Simulation summary

formula  symmetry  case  theory  result
ZnPbH6  R-3m  -  HSE06 hybrid DFT  theoretical electronic band gap 0.00 eV
tungsten molybdenum sulfide WMo2S6  -  two-dimensional structure  GW (G0W0 from r2SCAN)  theoretical direct band gap 2.644 eV